1. LaNi4Y2Zn2(0 1 0) surface (C2/m), slab thickness = 8.2 Å: HSE06 hybrid DFT work function Φ 3.30 eV
2. Zr6RhSn (Pm-3), Au substituting for Rh, 1 in 4: r2SCAN+SOC density of states N(E) averaged over approximately EF ± 0.4 eV 1.014 states/eV per atom
3. As2BaMnO8 (C2/m): PBEsol+SOC (remark: not the ground state) highest spin magnetic moment among all atomic sites 2.669 Bohr magnetons, maximum absolute local orbital moment 0.024 Bohr magnetons
4. Cl3Tc (R-3m), Ru_Tc center, sublattice concentration 1/6: r2SCAN+D3(BJ) net spin magnetic moment per cell 1 Bohr magnetons